Calculated properties

| Formula | Space group | Functional | Remark | Result |
|---|---|---|---|---|
| Li2CdSiSe4 | I-4 | DFT-HSE06 | - | volume 24.3 Å³/atom |
| KAg2PSe4 | I-42m | DFT-PBEsol | doubtful: the gap is so narrow that the bands may be inverted | mean electron mass 0.15 m_e |